Simulation summary

Compound, Space group, Case, Functional, Remark, ¹¹⁵In isotropic hyperfine constant [MHz], b(¹¹⁵In) (A∥ = a + 2b) [MHz]
bixbyite In2O3, Ia-3, "F on O's site next to a vacancy of In, charge -1, spin 1/2, on the In site with 6 O at a mean 2.19 Å, about C1 symmetry, nucleus: In with 6 O at 2.08 to 2.22 Å, 2.17 Å from the atom with the most spin", PBEsol on HSE06 geometries, this charge is never the stable one; the isotropic part lacks core polarization, -116, -2.46